DFT results

Compound  Space group  Case  Method  Remark  Substitution energy E_sub [eV]
tetragonal Pb₆CdTe₇  I4/mmm, No. 139  Ga on the Pb site (Ga_Pb) (site 2 of 3), 1 in 12  DFT-PBEsol  -  0.82
stannite Cu₂CdSnSe₄  -  Rh on the Sn site (Rh_Sn), 1 in 4  OFR2  doubtful: it includes the strain energy of another functional's geometry  1.37
monoclinic TaTe₄  C2/c, No. 15  Al on the Ta site (Al_Ta), 1 in 6  optB88-vdW  doubtful: it includes the strain energy of another functional's geometry  1.13
HfZr3Sb2P2  P3m1  S substituting for P (next to 3 Hf and 3 Zr), 1 in 8  DFT-r2SCAN  -  -0.12
cubic antiperovskite Ca₃GeO  -  S on the O site (S_O), 1 in 8  DFT-r2SCAN  -  3.73
hexagonal NaH₃PNO₃  P6₃, No. 173  Sr on the Na site (Sr_Na), 1 in 6  DFT-PBEsol  doubtful: the cell isn't fully relaxed  0.86
thortveitite-type Sc₂Ge₂O₇  -  Pb on the Sc site (Pb_Sc), 1 in 6  MACE-MPA-0 (machine-learned potential)  -  6.66
AgAlSnSe4  Imma  P substituting for Se (next to 1 Ag, 2 Al and 1 Sn), 1 in 16  WC  doubtful: it includes the strain energy of another functional's geometry  1.52
Ba2CuO3  Immm  Re substituting for Cu, 1 in 5  r2SCAN+D3(BJ)-ATM  doubtful: it includes the strain energy of another functional's geometry  -0.82
monoclinic MgAl₂GeN₄  Pm, No. 6  S on the N site (S_N) (next to 1 Al, 1 Ge and 2 Mg), 1 in 16  DFT-r2SCAN  -  2.76
L12 Au₃Cu  -  Ag on the Au site (Ag_Au), 1 in 24  r2SCAN+D3(BJ)-ATM+SOC  doubtful: it includes the strain energy of another functional's geometry  0.00
hexagonal TiCoSi  P-62m, No. 189  In on the Ti site (In_Ti), 1 in 9  rMS-RPBEl  doubtful: it includes the strain energy of another functional's geometry  2.97
cubic Cr₃Ge  Pm-3n, No. 223  Cd on the Ge site (Cd_Ge), 1 in 8  PET-MAD-S 1.6 (machine-learned potential)  -  3.21
Y4GaAsS2  P2/m  P substituting for S (site 2 of 2), 1 in 8  DFT-r2SCAN  -  1.05
trigonal NbSnS₂Se₂  P-3m1, No. 164  Sb on the Sn site (Sb_Sn), 1 in 4  r2SCAN+SOC  doubtful: it includes the strain energy of another functional's geometry  1.23
Sc6AlN7  R-3  P substituting for N (next to 6 Sc), 1 in 14  DFT-r2SCAN  -  3.92
hexagonal PdIn  P6/mmm, No. 191  Mg on the In site (Mg_In) (site 2 of 2), 1 in 18  DFT-HSE06  doubtful: it includes the strain energy of another functional's geometry  -0.06
tetragonal ScHf₂Pt₉  P4/mmm, No. 123  Y on the Hf site (Y_Hf), 1 in 8  DFT-PBEsol  -  0.43
alpha-SnS  Pnma  Ir substituting for Sn, 1 in 16  r2SCAN+rVV10  -  2.52
Zn3S2Se  P-4m2  N substituting for S (site 2 of 2), 1 in 16  DFT-PBEsol  -  3.06
orthorhombic Ca₂NbNi₃As₄  C222, No. 21  P on the As site (P_As) (site 3 of 3), 1 in 12  r2SCAN+SOC  doubtful: it includes the strain energy of another functional's geometry  -0.40
tetragonal LiAgGa₂Se₄  I-4, No. 82  Te on the Se site (Te_Se), 1 in 20  DFT-HSE06  doubtful: it includes the strain energy of another functional's geometry  0.58
Ni3InC  R-3m  N substituting for C, 1 in 7  r2SCAN+SOC  doubtful: it includes the strain energy of another functional's geometry  -0.35
trigonal Ge₂As₂Te₅  P-3m1, No. 164  Ag on the Te site (Ag_Te) (next to 3 As), 1 in 20  SCAN+rVV10  -  1.07
triclinic PbCdSn₂Se₄  P-1, No. 2  Sb on the Pb site (Sb_Pb), 1 in 4  DFT-r2SCAN  -  1.73
YRu2Zn2C  P4/mmm  P substituting for C, 1 in 4  DFT-r2SCAN  -  -1.04
monoclinic BaGa₂O₄  Cc, No. 9  Sn on the Ga site (Sn_Ga) (site 1 of 2), 1 in 8  r2SCAN-L  doubtful: it includes the strain energy of another functional's geometry  1.77
orthorhombic MgAl₂O₄  Cmcm, No. 63  P on the O site (P_O) (next to 2 Al and 2 Mg), 1 in 40  r2SCAN+D3(BJ)  -  10.10
Sn5Te7  P-3m1  Br substituting for Te (site 1 of 4), 1 in 21  PET-OMAD-S (machine-learned potential)  doubtful: it includes the strain energy of another functional's geometry  -0.87
monoclinic LaZnC  C2/m, No. 12  Mg on the Zn site (Mg_Zn), 1 in 8  DFT-HSE06  doubtful: it includes the strain energy of another functional's geometry  0.58
La2CoPdC  P4/mmm  Cd substituting for Pd, 1 in 6  r2SCAN-L  doubtful: it includes the strain energy of another functional's geometry  0.91
InGa2AsSb2  P3m1  Ge substituting for Ga (site 2 of 4), 1 in 12  MS1  doubtful: it includes the strain energy of another functional's geometry  0.86